monoclinic InTiO<sub>2</sub> in #12 by GGA-PBEsol → DOS near E<sub>F</sub> (about ±0.4 eV) 0.768 states/eV per atom, G<sub>H</sub> 45.48 GPa, Young's modulus (Voigt–Reuss–Hill average) 122.2 GPa, Poisson's ratio from the Hill-averaged bulk and shear moduli 0.343, polycrystalline longitudinal sound velocity 5.798 km/s, transverse wave speed c<sub>T</sub> in a polycrystalline solid 2.835 km/s
orthorhombic Hf<sub>6</sub>MnVN<sub>2</sub> in #38 by r²SCAN → bulk elastic modulus 147 GPa
rhombohedral TaS<sub>2</sub> in #166, substitutional Na impurity at the Ta site, 1-in-8 replacement by rev-vdW-DF2 → DOS near E<sub>F</sub> (about ±0.4 eV) 0.406 states/eV per atom
monoclinic Mg<sub>3</sub>La<sub>3</sub>Cu<sub>3</sub>As<sub>2</sub>P<sub>4</sub> in #8 by vdW-DF2 (remark: doubtful: it includes the strain energy of another functional's geometry) → alloy formation enthalpy from the P3m1 parent compounds MgLaCuP<sub>2</sub> and MgLaCuAs<sub>2</sub> 2.471 meV atom⁻¹